Formula	Case	Functional	Remark	Quadrupole interaction constant C_Q of the ⁷¹Ga nucleus [MHz]	Quadrupolar asymmetry parameter ηQ
low-density amorphous InGaZnO4 (5.53 g/cm³)	Ga atom (bonded to 5 O; 3.92 Å from the defect) at an O vacancy (charge 0; the missing O was bonded to 3 In and 1 Ga; nearest metals In at 1.7 Å, Ga at 1.8 Å, In at 2.4 Å, In at 2.6 Å and Zn at 3.3 Å)	DFT (r2SCAN)	such values missed their lab check; a learned potential made the glass	14.1	0.75